Simulation summary

* H-saturated Ge(111) (one H bonded to each top Ge atom) after 4.8 H per nm² has been adsorbed, reaction 1/2 H2(g) → H(surface), 1.25 nm^2 surface supercell: rev-vdW-DF2//r²SCAN+rVV10 (remark: r2SCAN+rVV10 missed its lab check on metals; a rebuilt layer, which a real surface needn't reach) mean energy change of the reaction on going from zero to this coverage 0.25 eV, incremental reaction energy, averaged from 3.2 per nm² up to this coverage 0.15 eV
* amorphous SiO2 surface with an F coverage of 4.1 nm⁻², etch step (*O)SiF3 + Cl(g) → *O• + SiClF3(g) (Cl• breaking the last Si-O back bond, from the Si side; once the site has reacted with 1 HF), 1.45 nm² cell, Si site starting with 1.56, 1.56 and 1.57 Å bonds to F and one 1.60 Å bond to O: RPBE//r²SCAN+rVV10 (remark: not checked against measurements; one patch of a glass that a learned potential made; one site of one small amorphous model; the surface is metastable, as it has a lower form; without the halogen atom's spin-orbit coupling) reactant adsorption energy before reaction (negative means binding) 0.11 eV, energy of reaction between the separated reactants and the separated products 0.74 eV, reaction energy from the separated reactants to the adsorbed products, before desorption 0.92 eV
* otherwise H-covered Ge(001)-2×1, reaction Si2H6(g) → SiH3* + SiH3* (dissociative adsorption; SiH3 goes to the Ge atom and SiH3 to the Ga atom) at the two atoms of one dimer (bare Ge and bare Ga), 2.56 nm² cell: r²SCAN+rVV10 (remark: this method missed its lab check on barriers) transition-state energy relative to the adsorbed state 0.61 eV, relative energy of the transition state (zero = separated reactants) 0.17 eV, reverse activation barrier E_a(rev) 1.31 eV, overall kinetic barrier (largest cumulative energy climb between any state and a later one) 0.61 eV
* atomic H adsorbed on Si-terminated tetragonal MoSi2(112) precovered with 7.3 H per nm², cell cross-section 1.65 nm^2: RPBE//rev-vdW-DF2 (remark: the same calculation in rev-vdW-DF2 missed its lab check on clean surfaces) formation energy E_f with respect to gaseous H2 -0.16 eV
* magnesia, Tc at the Mg position (TcMg), charge 0, spin 1/2, about D4h symmetry, nucleus: O with 6 Mg at 2.09 to 2.10 Å, 4.7 Å from the atom with the most spin, mean of 8 alike: HSE06 ¹⁷O principal hyperfine coupling constant (smallest in magnitude) -0.33 MHz, ¹⁷O A-tensor eigenvalue of intermediate magnitude -0.34 MHz, principal component of A(¹⁷O) with the largest absolute value -0.96 MHz, core spin-polarisation contribution to A_iso(¹⁷O) 0.08 MHz
* freestanding GeO2 thin film with (100) surfaces and 12 cation layers derived from the orthorhombic α-PbO2-type structure (Pbcn), orientation given in the axes of a 4.3 × 5.3 × 4.8 Å cell, both faces clean: r²SCAN+rVV10 (remark: the same calculation in HSE06 missed its lab check; the k-mesh can miss a band edge) IP (bulk VBM, average of both sides) 9.25 eV
* zinc(II) oxide, Os at the Zn position (OsZn), charge +3, spin 1/2, about Cs symmetry, nucleus: O with 1 Os at 2.02 Å and 3 Zn at 2.06 to 2.08 Å, 2.02 Å from the atom with the most spin: HSE06 Fermi contact hyperfine coupling a_iso of ¹⁷O -4.15 MHz, anisotropic ¹⁷O hyperfine coupling constant b (A∥ = a + 2b) -9.62 MHz, ¹⁷O quadrupole coupling constant -3.99 MHz, η_Q 0.52, spin density integrated over the atom's Voronoi cell 0.054 electrons, site-projected net spin of s character (PAW sphere) 0.001 electrons
* anosovite-type tritantalum pentanitride, La at the Ta position (LaTa), 8f site, CN = 6 (N), mean bond length 2.09 Å, elemental-referenced Δμ_La = -2.82 eV and Δμ_Ta = -1.68 eV: r²SCAN with HSE06 band edges (remark: not checked against measurements) formation energy at the VBM for charge state +4 1.08 eV
* oxygen vacancy with incorporated hydrogen near the interface between amorphous ZrO2 and the amorphous Al2O3 beneath it, 0.9 Å deep in a-Al2O3, measured from interface 1: TASK (remark: one site in one model; shallow levels aren't counted; the passivant doesn't stay bonded at the defect; a nearby site is lower; a lower state of another sort isn't counted; includes a wider rearrangement of the stack; its depth differs with its charge) thermodynamically stable charge state with E_F at the valence band maximum of amorphous ZrO2 3 e, equilibrium charge state at E_F = E_C in a-ZrO2 0.00 e
* aluminium nitride, Pt at the Al position (PtAl), net spin moment: 2 μB for charge -1, 1 μB for charge -2: DD-r²SCAN total mass-weighted distortion ΔQ (-1/-2) 5.18 amu^½ Å, largest single-atom relaxation between charge states -1 and -2 0.35 Å
* CO on the Al-terminated (100) surface of NiAl: rev-vdW-DF2 (remark: this method missed its lab check) adsorption energy (negative values indicate binding) -1.83 eV, formation energy E_f with respect to gaseous CH4, H2O and H2 0.92 eV
* tungsten monocarbide in P-6m2, randomly placed Ti atoms on W sites, 6% of W sites, equivalent to 2.9 per 100 total lattice sites: r²SCAN on PBEsol geometries density of states at the Fermi level 0.21 states/(eV atom)
* reaction (Cp)* → cyclo[CCHCHCHCH]* + H* on Al/Cu-terminated θ-CuAl2(101): rev-vdW-DF2 TS C···H distance (bond cleavage) 1.80 Å, abs(ν_imag) at the TS, rigid slab 1024 cm-1, net Bader charge of the adsorbate at the transition state -1.18 e, change in forward activation energy on including zero-point energy -0.18 eV
* NH2NH(ads) → NHNH(ads) + H(ads) on the Ir(100) surface: RPBE//rev-vdW-DF2 E_a from the adsorbed reactant 0.80 eV
* interstitial N impurity in the subsurface of Rh(211) (stepped), weakest-bound of 7 N_ads per cell (9.9 nm⁻²) taken to its lowest-energy N_sub site ≤ 2.15 Å deep, the rest remaining N_ads: r²SCAN+rVV10 on rescaled rev-vdW-DF2 geometries (remark: the same calculation in rev-vdW-DF2 missed its lab check on pure metals; the slab may have a lower magnetic state; a whole plane shifted sideways, so it may depend on the slab's size; reference state: metastable, as a structure with two adatoms bonded lies lower) E − E(N on surface) 0.10 eV
* VN in Fm-3m, in tension along [110], other stresses relaxed: r2SCAN (remark: in r2SCAN the structure is unstable, or nearly so, even before it's strained) true stress σ at a tensile strain of 15% 32.2 GPa, true stress σ at a tensile strain of 17.5% 37.8 GPa, true stress σ at a tensile strain of 20% 42.8 GPa, true stress σ at a tensile strain of 22.5% 46.9 GPa, true stress σ at a tensile strain of 25% 50.2 GPa, true stress σ at a tensile strain of 27.5% 52.7 GPa
* amorphous InGaZnO4 with 6.9 OH/nm², band of the Ga-O stretch of OH bonded to Ga (the lower in wavenumber of 2 such; one mode per cell) at the reacting site after the step O-ZrCl3* + H2O → O-ZrCl2(OH)* + HCl (earlier: ZrCl4 binds at O-H and loses Cl as HCl), supercell cross-section 1.2 nm²: r²SCAN+rVV10 (remark: not checked against measurements; one small patch, and a learned potential made the glass; other bonds also changed, which the equation doesn't show; the product may have lower forms) I_IR per cell (E ⊥ surface) 5.5 km/mol
* HfO2(-111) (monoclinic, clean surface), I atom (in I3Ti; bonded to Ti, and to 2 Hf of the surface) of reacted TiI4 (split into I3Ti (on Hf and O) and I (on Hf)), at a coverage of 0.76/nm²: r²SCAN ΔSCF on r²SCAN+rVV10 geometries (remark: not checked against measurements; other products may be lower) core-level I 3d5/2 binding-energy shift (relative to I bonded to Ti in gaseous titanium tetraiodide) -1.38 eV, initial-state part of the I 3d5/2 shift (relative to I bonded to Ti in gaseous titanium tetraiodide) -0.36 eV, final-state (screening) part of the I 3d5/2 shift (relative to I bonded to Ti in gaseous titanium tetraiodide) -1.02 eV
* SrTiO3(001) (tetragonal phase, TiO2 termination, no adsorbates), etch step *OH + *OH → *O + H2O(g) (H2O forming from OH and a neighbouring OH; once the site has reacted with 2 HCl), 1.21 nm^2 surface supercell: rev-vdW-DF2//r²SCAN+rVV10 (remark: not checked against measurements; a better way to the gas may need less) desorption energy (E_des) of the gas-phase product 1.08 eV
* zinc blende Ge0.5Si0.5, Au at the Si position (AuSi), ordered host, defect in charge state +1, excluding free-carrier scattering: HSE06 (partly with r²SCAN force constants) + T-matrix and Boltzmann transport (remark: the same calculation in r2SCAN missed its lab check on dopants that give free carriers; rough, as its electronic state depends on the k-points; the real, disordered material conducts heat much less well; rough, as an atom is too loosely held to be harmonic; the force constants are rough) threshold defect concentration (10% decrease in lattice thermal conductivity κ_lat, 300 K) 2.3e+17 cm^-3, threshold defect concentration (50% decrease in lattice thermal conductivity κ_lat, 300 K) 6.8e+18 cm^-3
* α-Al2O3 in R-3c, Ca on Al's site next to Ge on Al's site, charge +2, spin 1, about C1 symmetry, nucleus: Ca with 6 O at 2.07 to 2.35 Å, part of the defect, 4.13 Å from the atom with the most spin: PBEsol on HSE06 geometries (remark: the isotropic part lacks core polarization) isotropic ⁴³Ca hyperfine coupling a -7.78 MHz, anisotropic ⁴³Ca hyperfine constant b (A∥ = a + 2b) -1.62 MHz
* indium(III) phosphide, Na interstitial (Na(i)), q = +1, without phonon-carrier scattering: HSE06 (partly with r²SCAN force constants) + T-matrix and Boltzmann transport (remark: the same calculation in r2SCAN missed its lab check on dopants that give free carriers; the defect's scattering is probably a little low) threshold defect concentration (10% decrease in lattice thermal conductivity κ_lat, 300 K) 8.3e+18 cm^-3, threshold defect concentration (50% decrease in lattice thermal conductivity κ_lat, 300 K) 1.2e+20 cm^-3
* bare Cu(110), ordered monolayer of the thiol C12H26S (R-SH → RS* + ½ H2, R = dodecyl), 5.58 molecules per nm², 1 per cell: rev-vdW-DF2 (remark: not checked against measurements) bare-surface work function Φ_0 4.72 eV
* am-In2O3, O atom (bonded to 3 In; to 4 In without the defect; 2.66 Å from the defect) at an O vacancy (charge +2; the missing O was bonded to 3 In; nearest metals In at 2.3 Å, In at 2.3 Å, In at 2.6 Å, In at 3.0 Å and In at 3.5 Å): r2SCAN (remark: not checked against measurements; a learned potential made the glass; includes a lasting rearrangement of the glass; without the cell's charged background, about 0.2 eV higher per unit of positive charge; with the core hole its sign may differ) initial-state O 1s core-level binding energy shift relative to the O average in the defect-free film -0.37 eV, defect-induced initial-state shift in the O 1s binding energy of the same atom 0.26 eV
* amorphous Ga-Zn-O with Ga:Zn = 2:1, O atom (bonded to 2 Ga and 1 Zn; 2.55 Å from the defect) at an O vacancy holding two H (charge 0; as two H on metals; the missing O was bonded to 2 Ga and 2 Zn; nearest metals Ga at 2.2 Å, Ga at 2.4 Å, Zn at 2.5 Å, Zn at 2.6 Å and Ga at 3.6 Å): LAK on r²SCAN geometries (remark: such values missed their lab check; a learned potential made the glass) ¹⁷O C_Q 4.62 MHz
* regular C-C bond with added NH near the interface of SiO2 on the polar faces of 4H-SiC (model 4), 4H-SiC(0001) Si-face/SiO2, interface no. 1, 1.1 Å on the semiconductor side: r2SCAN (remark: one site in one model; a lower structure may be missing; the defect moves or rebonds away from this site; its depth differs with its charge; not checked against measurements) binding energy (positive if bound) relative to a free NH radical (Fermi level at the VBM of 4H-SiC) 3.80 eV
* amorphous 1:3:2 indium-gallium-zinc oxide, O atom (bonded to 1 Ga and 2 Zn; to 1 In, 1 Ga and 2 Zn without the defect; 2.88 Å from the defect) at an O vacancy (charge 0; the missing O was bonded to 1 In, 1 Ga and 2 Zn; nearest metals In at 1.5 Å, Zn at 1.8 Å, Ga at 2.0 Å, Zn at 2.5 Å and Ga at 3.6 Å): r2SCAN (remark: not checked against measurements; a learned potential made the glass; with the core hole its sign may differ) initial-state O 1s core-level binding energy shift relative to the O average in the defect-free film -0.07 eV, defect-induced initial-state shift in the O 1s binding energy of the same atom 0.11 eV
* 4H-SiC(0001) with a full H monolayer on the surface Si atoms, after 6.1 nm⁻² of the H have been replaced by I, reaction H(surface) + 1/2 I2(g) → I(surface) + 1/2 H2(g), 0.98 nm^2 surface supercell: RPBE//r²SCAN+rVV10 (remark: r2SCAN+rVV10 missed its lab check on metals; on the hexagonally stacked one of this polytype's two terraces) mean energy change of the reaction on going from zero to this coverage 0.05 eV
* amorphous 2:1:3 indium-gallium-zinc oxide, O atom (bonded to 2 In and 2 Zn; 3.74 Å from the defect) at an O vacancy with one H 2.2 Å away (charge -1; as H on metal; the missing O was bonded to 1 Ga and 2 Zn; the metals nearest to the vacant site are In at 1.6 Å, In at 1.8 Å, Ga at 2.5 Å, Zn at 2.6 Å and Zn at 3.2 Å): r2SCAN (remark: such values missed their lab check; a learned potential made the glass; the structure isn't a minimum in HSE06; metals trap two of the electrons, and in HSE06 such forms are almost never as stable as charge +1; includes a lasting rearrangement of the glass) ¹⁷O C_Q 3.65 MHz, asymmetry parameter η of the electric field gradient tensor 0.18
* gaseous AlH2Br, name: bromodihydridoaluminium: binary-encounter-Bethe (BEB) theory on G0W0 levels//ωB97X-D3(BJ) (remark: not checked against measurements) Maxwellian electron-impact ionization rate coefficient at T_e = 2 eV 2.3e-16 m³/s, Maxwellian electron-impact ionization rate coefficient at T_e = 3 eV 2.1e-15 m³/s, Maxwellian electron-impact ionization rate coefficient at T_e = 5 eV 1.4e-14 m³/s, Maxwellian electron-impact ionization rate coefficient at T_e = 10 eV 6.8e-14 m³/s
* reaction Ru(dmbd)(CO)3* → Ru(CH3C(CH2)C(CH2)CH2)(CO)3* + H* on Al-terminated RuAl(100) precovered with 1.2 dmbd per nm², 1.61 nm² cell, dmbd: 2,3-dimethylbutadiene: rev-vdW-DF2 (remark: the barrier may be far too high, as the path may not begin at the reactant's lowest pose) TS C···H distance (bond cleavage) 1.70 Å, abs(ν_imag) at the TS, rigid slab 624 cm-1, net Bader charge of the adsorbate at the transition state -1.69 e, change in forward activation energy on including zero-point energy -0.20 eV
* amorphous In-Ga-O with In:Ga = 1:1, O atom (bonded to 2 In and 1 Ga; 2.98 Å from the defect) at interstitial H (charge -1; as H on metal; nearest metals In at 1.8 Å, Ga at 2.9 Å, Ga at 3.0 Å, Ga at 3.2 Å and Ga at 3.3 Å): r2SCAN (remark: such values missed their lab check; a learned potential made the glass; usually not the lowest form at this charge) ¹⁷O C_Q 4.95 MHz, asymmetry parameter η of the electric field gradient tensor 0.69